r2SCAN predicts that Cd(SO₂)₂(AsF₆)₂ (Fdd2) has an electrons per atom (filled shells, S 3p) of 2.1, a band centre from the valence band top (filled shells, S 3p) of -4.43 eV, an electrons per atom (filled shells, O 2p) of 4.7, a band centre from the valence band top (filled shells, O 2p) of -2.84 eV, an electrons per atom (filled shells, F 2p) of 5.6 and a band centre from the valence band top (filled shells, F 2p) of -2.66 eV. r2SCAN gives Zr3GeO (Cmcm) an electrons per atom (filled shells, Zr 4d) of 3.0, a band centre from the Fermi level (filled shells, Zr 4d) of -2.30 eV, an electrons per atom (filled shells, Ge 4s) of 1.3, a band centre from the Fermi level (filled shells, Ge 4s) of -9.27 eV, an electrons per atom (filled shells, Ge 4p) of 3.0 and a band centre from the Fermi level (filled shells, Ge 4p) of -3.14 eV. r2SCAN predicts that TlGeAsO₆ (P312) has an electrons per atom (filled shells, O 2p) of 4.9 and a band centre from the valence band top (filled shells, O 2p) of -2.38 eV. r2SCAN predicts that ScTiRh₆ (P4/mmm) has an electrons per atom (filled shells, Sc 3d) of 1.8, a band centre from the Fermi level (filled shells, Sc 3d) of -2.52 eV, an electrons per atom (filled shells, Ti 3d) of 2.7, a band centre from the Fermi level (filled shells, Ti 3d) of -2.53 eV, an electrons per atom (filled shells, Rh 4d) of 8.3 and a band centre from the Fermi level (filled shells, Rh 4d) of -2.71 eV. r2SCAN gives ZrNb₂P (Cmcm) an electrons per atom (filled shells, Zr 4d) of 3.0, a band centre from the Fermi level (filled shells, Zr 4d) of -1.75 eV, an electrons per atom (filled shells, Nb 4d) of 4.3, a band centre from the Fermi level (filled shells, Nb 4d) of -2.03 eV, an electrons per atom (filled shells, P 3p) of 3.6 and a band centre from the Fermi level (filled shells, P 3p) of -4.56 eV. r2SCAN+U predicts that CuZnIrO₄ (Imma) has an electrons per atom (filled shells, O 2p) of 5.1 and a band centre from the Fermi level (filled shells, O 2p) of -4.69 eV. r2SCAN+U gives CaLaCrSnO₆ (Pc) an electrons per atom (filled shells, Sn 5s) of 0.6, a band centre from the valence band top (filled shells, Sn 5s) of -7.40 eV, an electrons per atom (filled shells, Sn 5p) of 0.9, a band centre from the valence band top (filled shells, Sn 5p) of -4.81 eV, an electrons per atom (filled shells, O 2p) of 5.0 and a band centre from the valence band top (filled shells, O 2p) of -2.92 eV. r2SCAN predicts that Co2ZnIn (Pmmm) has an electrons per atom (filled shells, Co 3d) of 7.9, a band centre from the Fermi level (filled shells, Co 3d) of -2.39 eV, an electrons per atom (filled shells, Zn 3d) of 10, a band centre from the Fermi level (filled shells, Zn 3d) of -7.55 eV, an electrons per atom (filled shells, In 5s) of 1.2 and a band centre from the Fermi level (filled shells, In 5s) of -6.92 eV.